Calculated properties

hexagonal TiV₂CN₂ in P-6m2 | DFT-PBEsol | Drude plasma energy ħω_p along the c axis 2.451 eV | product of resistivity and electron mean free path, averaged over directions 10.66 10⁻¹⁶ Ω m² | basal-plane ρλ 8.691 10⁻¹⁶ Ω m² | ρλ along the c-axis 19.47 10⁻¹⁶ Ω m² | Poisson's ratio (Hill) 0.229 | polycrystalline P-wave velocity 9.854 km s⁻¹
hexagonal VNb₂CN₂ in P-6m2, in the unit cell of TaNb₂CN₂ | DFT-PBEsol (remark: doubtful) | Drude plasma energy ħω_p along the c axis 1.442 eV